Formula  Symmetry  Functional  Result
Ba2Cu2Al  R-3m  r2SCAN+rVV10  V/N 30.5 Å³/atom
Nb6WGa  Pm-3  r2SCAN  interband contribution to ε2 at 3 eV 16; interband contribution to ε2 at 5 eV 12
TiRh2  Pnma  r2SCAN  distance between the nearest titanium and rhodium atoms 2.55 Å
LaTiB4  P6/mmm  r2SCAN  electric field gradient (EFG) Vzz at lanthanum nuclei -29.7 ×10²¹ V/m²; asymmetry parameter η of the La EFG tensor 0.00; unsigned quadrupole coupling constant (QCC) of La 148 MHz; maximum lanthanum nuclear quadrupole resonance (NQR) frequency 31.7 MHz; electric field gradient (EFG) Vzz at titanium nuclei 1.70 ×10²¹ V/m²; asymmetry parameter η of the Ti EFG tensor 0.00
La4MgIn12  Im-3m  r2SCAN  450 nm reflectance 62 %; 550 nm reflectance 69 %; 633 nm reflectance 69 %; 650 nm reflectance 70 %
Zr2TaAg  Pmmm  r2SCAN  formation energy per atom 0.02 eV atom⁻¹
In2V2O7  Cm  r2SCAN+U  elastic stiffness C44 51.1 GPa; elastic stiffness C55 54.5 GPa; elastic stiffness C66 48.3 GPa; elastic stiffness C15 2.1 GPa; elastic stiffness C25 20.9 GPa; elastic stiffness C35 1.2 GPa
C10H16N4O8P2  P-1  r2SCAN+rVV10  average Bader charge of C 0.31 e; average Bader charge of H 0.41 e; average Bader charge of P 3.87 e; average Bader charge of O -1.51 e; average Bader charge of N -1.30 e
LaPd2F11  I4/mcm  HSE06  theoretical energy gap 3.50 eV
Ce2ThS5  Pnma  r2SCAN  electric field gradient (EFG) Vzz at thorium nuclei 14.3 ×10²¹ V/m²; asymmetry parameter η of the Th EFG tensor 0.46; unsigned quadrupole coupling constant (QCC) of Th 1072 MHz; maximum thorium nuclear quadrupole resonance (NQR) frequency 310 MHz
Ti4TaBi  P-1  r2SCAN  electric field gradient (EFG) Vzz at tantalum nuclei 20.3 ×10²¹ V/m²; asymmetry parameter η of the Ta EFG tensor 0.49; unsigned quadrupole coupling constant (QCC) of Ta 1555 MHz; maximum tantalum nuclear quadrupole resonance (NQR) frequency 325 MHz; electric field gradient (EFG) Vzz at bismuth nuclei 11.1 ×10²¹ V/m²; asymmetry parameter η of the Bi EFG tensor 0.89
Cs2VI5Cl  Cm  r2SCAN+U+rVV10  V 3d PDOS at EF (states/eV/V atom) 0.86; I 5p PDOS at EF (states/eV/I atom) 0.35; Cl 3p PDOS at EF (states/eV/Cl atom) 0.14